r²SCAN+rVV10 gives the ligand transfer F* + BI3 → I* + BFI2, which hands I to a top Si atom (originally bonded to 3 O and 1 F) on α-cristobalite SiO2(101) with 4.9 F per nm² (1.63 nm² cell) an iodine-silicon distance in the transition-state geometry, for the bond that forms of 2.72 Å, a boron-fluorine distance in the transition-state geometry, for the bond that forms of 1.51 Å, an interatomic B-I distance in the activated complex (bond cleaved by the reaction) of 2.35 Å, an interatomic F-Si distance in the activated complex (bond cleaved by the reaction) of 1.90 Å and a lower bound on the barrier's imaginary frequency along the reaction coordinate at the transition state of 83 1/cm.